Simulation summary

When the (001) surface of GaNbO4 [P2/c] (7.4 Å film) is calculated with TM, the CBM depth below vacuum is 3.92 eV. When Hf5Te4 [I4/m] is calculated with PBEsol, the density of electronic states g(E) within roughly 0.4 eV on either side of the Fermi level is 0.550 states/eV per atom. When an As_Bi center in pyrochlore Bi2Pt2O7 (1 in 8) is calculated with HSE06, the energy of substitution is 0.25 eV. We ran PBEsol+DMFT on a (001)-oriented ZrTiSn surface [P4/nmm] (7.7 Å film) and found that its largest persistent d-electron local moment in the paramagnet is 0.125 Bohr magnetons, its maximum short-time (τ = 0) d-shell moment is 1.642 Bohr magnetons and its effective mass enhancement is 1.082. When a neutral V_In center (site 7 of 8) in In8P7Sb [R3m] (48-atom cell) is calculated with r²SCANh, the computed energy separation between the highest filled and lowest empty states is 0.000 eV. We ran r2SCAN on a (0001)-oriented TaCo2Ni surface [R-3m] (12.3 Å film) and found that its E_vac − EF is 5.04 eV. We ran mBEEF on Ti substituting for Si in B20 NiSi [P213] (1 in 16) and found that its density of electronic states g(E) within roughly 0.4 eV on either side of the Fermi level is 0.402 states/eV per atom. We ran HSE06 on a neutral In vacancy (site 1 of 4) in In4Ga2P5As [Pm] (24-atom cell, from the pure elements) (remark: doubtful: it includes the strain energy of another functional's geometry) and found that its formation enthalpy is 4.45 eV.